{"compound": "Co(0001) (clean surface)", "system": "surface Co atom (bonded to 9 Co, and to N and C of the adsorbate; 0.2 Å above the adsorbate-free surface's top heavy atom) beside the adsorbed product of the step NMe2* → MeN=CH2* + H* (earlier: NMe2 is adsorbed alone), adsorbed at an areal density of 1.19/nm²", "method": "r2SCAN ΔSCF on r2SCAN+rVV10 geometries", "remark": "its lab check passed, but had no case like this; its calibration, in a metal, may not carry over; the product may have lower forms; about the mean of a spin-split line", "core-level Co 2p3/2 binding energy (from the Fermi level, calibrated to one measured line) [eV]": 778.46}